crystal; space group; theory; result
triclinic C₉H₁₀N₄S₂; P-1, no. 2; r2SCAN+rVV10; "band gap pressure coefficient -88.2 meV/GPa; computed band-gap deformation potential dE_g/d ln V 0.96 eV; computed rate of change of the minimum vertical gap with the natural logarithm of volume 0.81 eV; incompressibility K 10.8 GPa"
hexagonal IrY₆Si₂; P-62m, no. 189; DFT (r2SCAN); "closest Y–Ir contact distance 2.92 Å; closest Y–Si contact distance 2.97 Å"
tetragonal Pd₉Mn₂Y; P4/mmm, no. 123; DFT (r2SCAN); "Y 4d contribution to N(E_F) in states per eV per Y atom 0.33; Mn 3d contribution to N(E_F) in states per eV per Mn atom 0.20; Pd 4d contribution to N(E_F) in states per eV per Pd atom 0.64"
trigonal MoW₂Te₂Se₄; P3m1, no. 156; r2SCAN+rVV10; "mean Bader effective charge Q_B of W 1.19 e; mean Bader effective charge Q_B of Mo 0.62 e; mean Bader effective charge Q_B of Te -0.30 e; mean Bader effective charge Q_B of Se -0.60 e"
Ba28Al11; Imm2; DFT (r2SCAN); closest Ba–Al contact distance 3.42 Å
rhombohedral Ge₄As₂Te₇; R-3m, no. 166; r2SCAN+rVV10 shifted to the HSE06 gap; "refractive index extrapolated to infinite wavelength 8.09; ε_∞ 65.4; index of refraction n for 589 nm light 4.09; Δn(λ → ∞) 0.735; Δn at 589 nm 0.254; direct absorption edge (α = 1 μm⁻¹) 0.46 eV"
monoclinic GaLa₃P; C2/m, no. 12; r2SCAN+rVV10; ΔE_f -0.9 eV atom⁻¹
LaYIr2Ge4; Immm; DFT (r2SCAN); "interband imaginary permittivity ε″ at 0.5 eV 50; interband imaginary permittivity ε″ at 0.75 eV 31; interband imaginary permittivity ε″ at 1 eV 25; interband imaginary permittivity ε″ at 1.25 eV 18; interband imaginary permittivity ε″ at 1.5 eV 15; interband imaginary permittivity ε″ at 2 eV 13"